Calculated properties

## trigonal Cu₂ScGaO₄ (P-3m1, no. 164)
WC results
theoretical E_g: 0.87 eV

## tetragonal aluminum tantalate (P-4m2, no. 115), at 4.5 GPa
RPBE results
theoretical E_g: 3.25 eV

## SrZrCO (P3m1)
MACE-MPA-0 (machine-learned potential) results
bulk modulus B: 94 GPa

## HfTa2NbN4 (Cmmm), at 6 GPa
TPSS results
DOS near E_F (about ±0.2 eV): 0.374 states/eV per atom

## rhombohedral ordered GaAs₀.₂₅Sb₀.₇₅ (R3m, no. 160), +4.5% isotropic strain within the (0001) plane
MACE-MPA-0+D3(BJ) (machine-learned potential) results
volume: 29.1 Å³ per atom

## LiHgCl3 (Pm-3m)
PBE results
formation energy per atom: -0.77 eV/atom

## TaTi2SnSe8 (P2/m), at 4 GPa
r2SCAN+D3(BJ) results
remark: doubtful
DOS near E_F (about ±0.4 eV): 0.294 states/eV per atom

## monoclinic ordered InSe₀.₇₅S₀.₂₅ (Cm, no. 8), -1.5% isotropic strain within the (100) plane
PBE+D3(BJ) results
harmonic mean of the directional hole effective masses: 0.197 mₑ
energy relative to the unstrained structure: 3.273 meV per atom
avg. in-plane stress (+ = tension): -1.234 GPa

## monoclinic Ni₂Cu₃ (C2/m, no. 12), +2% biaxial strain in (001), no Poisson relaxation
revPBE results
remark: doubtful
DOS near E_F (about ±0.2 eV): 0.797 states/eV per atom

## orthorhombic LaZrNO₂ (Pmma, no. 51)
r2SCAN results
electron effective mass m*: 0.55 mₑ

## orthorhombic ordered Ta₀.₇₅Nb₀.₂₅C (Pmmm, no. 47)
PBEsol results
D_calc: 12.95 g/cm^3
⟨d_NN⟩: 2.213 Å

## rhombohedral AgLuS₂ (R-3m, no. 166)
revTPSS results
theoretical lowest direct bandgap: 2.097 eV